DFT results

* Cs5H4Br (010) surface [C2/m], 9.1 Å slab: BEEF-vdW calculated direct gap Eg,dir 1.940 eV
* Hg3STe2 (010) surface [Cmc21], 11.5 Å slab: PBEsol calculated direct gap Eg,dir 0.451 eV
* SiAsS [P-1], 2D sheet, 4L: r2SCAN+D3(BJ) calculated direct gap Eg,dir 2.141 eV
* Cs2SeCl6 [Fm-3m]: HSE06 calculated direct gap Eg,dir 3.694 eV
* InAl4As3Sb2 [Imm2], (100) surface, 8.4 Å film: HSE12s calculated direct gap Eg,dir 1.666 eV
* ZrPt2S6 [C2/m], sheet, 1 layer: HSE06+D3 calculated direct gap Eg,dir 2.165 eV
* InSiTe3 [C2/m], sheet, 2 layers: r2SCAN+D3(BJ) calculated direct gap Eg,dir 1.011 eV
* Bi2Sb4S4Te5 [Cm], 2D sheet, layer count 1: HSE12+SOC calculated direct gap Eg,dir 0.796 eV
* CdO (cadmium monoxide) [P63/mmc]: HSE06 calculated direct gap Eg,dir 1.366 eV; vs expt.: CdO (Fm-3m): smallest direct gap = 2.22 eV (polycrystal, optical, degenerate n-type, annealed at 800 C, Burstein-shifted, photocurrent spectroscopy)
* Al2SbBi [I-42d], (110) surface, 8.8 Å film: HSE06 calculated direct gap Eg,dir 1.628 eV
* In3NP2 (100) surface [Imm2], 7.9 Å slab: r2SCAN+D3(BJ)-ATM calculated direct gap Eg,dir 1.319 eV
* Hg2CdS3 (010) surface [Imm2], 12.4 Å slab: r2SCAN+rVV10 calculated direct gap Eg,dir 1.030 eV